| crystal | symmetry | system | functional | remark | result |
|---|---|---|---|---|---|
| ordered Ta0.6Nb0.4 | #166 | - | DFT-r2SCAN | - | mean density of states in a window of roughly ±0.2 eV centred on EF 1.258 states/eV per atom |
| Al2MgGeN4 | #121 | - | DFT-r2SCAN | - | bulk modulus B 190 GPa |
| Zn2HgMgS4 | #160 | -2.4% equibiaxial strain in (0001) | DFT-r2SCAN | - | mean atomic volume 21.2 Å3/atom |
| ordered Ba0.75Ca0.25 | #123 | - | WC | doubtful: the average over energy may be far from the value at the Fermi level itself, and can even change the other way | mean density of states in a window of roughly ±0.2 eV centred on EF 1.142 states/eV per atom |
| Au2Pt4MnMgN2 | #139 | at the lattice parameters of MgMnNi4Au2N2 | PBEsol+DMFT | - | largest long-lived d-shell local moment in the paramagnetic state 3.026 μ_B; largest instantaneous d-electron local moment 3.249 μ_B |
| GaZn2Ru4Ge | #123 | - | r2SCAN+D3(BJ)-ATM | - | mean density of states in a window of roughly ±0.2 eV centred on EF 1.025 states/eV per atom |
| AlNaS2 | #160 | - | MS2 | - | mh* (harmonic average over directions) 0.799 m0 |
| BiCdP | #5 | - | DFT-HSE06 | doubtful: it includes the strain energy of another functional's geometry | heat of formation 0.01 eV/atom |
| ZrY2P3 | #139 | +1% equibiaxial strain in (001) | rev-vdW-DF2 | without LO-TO splitting | top zone-centre optical mode 336 1/cm |
| TaVCSe2 | #156 | -0.75% equibiaxial strain in (11-20) | OFR2 | - | mean density of states in a window of roughly ±0.2 eV centred on EF 0.227 states/eV per atom |
| Pb2Fe | #140 | - | HISS | doubtful; without LO-TO splitting | top zone-centre optical mode 153 1/cm |
| SnIn5Sb3Te | #1 | -2.4% uniaxial deformation along [010] | DFT-HSE06 | - | calculated min. direct gap 0.234 eV |
| WV | #227 | - | PBEsol+DMFT | - | largest long-lived d-shell local moment in the paramagnetic state 0.215 μ_B; largest instantaneous d-electron local moment 1.852 μ_B; quasiparticle mass renormalization 1.205 |
| CsCuSe | Cmcm | +2.4% uniaxial strain along [100] | PBE0+SOC | - | mean atomic volume 38.2 Å3/atom |
| Ga3BP3Sb | #38 | - | DFT-r2SCAN | without LO-TO splitting | top zone-centre optical mode 507 1/cm |
| Al4NP2Bi | #25 | - | DFT-HSE06 | - | calculated band gap Eg 0.00 eV |
| InCu2 | #63 | +0.5% equibiaxial strain in (001) | DFT-r2SCAN | - | longest In bond length in the first coordination shell 3.422 Å; strain along the (001) plane normal -0.507 % |
| Zn4AuPtLa2 | #38 | - | BLYP | - | mean density of states in a window of roughly ±0.2 eV centred on EF 0.640 states/eV per atom |
| SiTeS | #24 | - | DFT-HSE06 | doubtful: it includes the strain energy of another functional's geometry | SiS2–SiTe2 mixing energy (I-42d endmembers as reference) 37.49 meV atom⁻¹ |
| ordered ZrIn0.5Al0.5 | #123 | - | DFT-HSE06 | - | mean density of states in a window of roughly ±0.4 eV centred on EF 0.492 states/eV per atom |
| CaMg2AsBi | #156 | - | DFT-PBEsol | doubtful | static dielectric constant κ 18.7 |
| InSc2Mg | #63 | - | WC | - | mean density of states in a window of roughly ±0.2 eV centred on EF 0.813 states/eV per atom |
| Na2ScO6Br | R-3 | on the lattice of Na2ScO6I | SOGGA | without LO-TO splitting | top zone-centre optical mode 665 1/cm |
| Ga2Cu4Y | #139 | - | DFT-PBEsol | without LO-TO splitting | top zone-centre optical mode 294 1/cm |